CoNiSi4 (P4/mmm), uniaxial [100] strain of -0.75% / DFT-PBE / volume: 13.0 Å³ per atom
PbTiN2 (R-3m), pressure: 6 GPa / DFT (LDA) / volume: 12.0 Å³ per atom
cubic TiS2 (Fd-3m), (001)-plane biaxial strain: -0.75% / DFT-PBEsol / density: 3.373 g/cm³ / mean distance to the nearest neighbour: 2.402 Å / shortest distance from Ti to its first shell of neighbours: 2.402 Å / longest distance from Ti to its first shell of neighbours: 2.410 Å / strain normal to the (001) plane: 0.706 % [lab value: unstrained TiS2 (P-3m1): density = 3.22 g/cm³ (approximate)]
cubic BSb / DFT-PBE / volume: 18.4 Å³ per atom
Zr2N2ClBr (Pmm2), +1.6% biaxial strain in the (001) plane / LDA (VWN) / theoretical band gap: 1.60 eV
ordered Ca0.5Sr0.5TiO3 (Amm2) / DFT-PBE / energy of formation: -3.13 eV per atom
ordered HfSe1.5Te0.5, atomically thin sheet, both in-plane lattice constants changed by +1.6% / DFT-PBEsol / mean distance to the nearest neighbour: 2.693 Å / height between the outermost atoms: 3.354 Å / shortest distance from Se to its first shell of neighbours: 2.647 Å / longest distance from Se to its first shell of neighbours: 2.675 Å
LiAg3I4 (C2/m) / MACE-MPA-0 (machine-learned potential) / bulk modulus: 27 GPa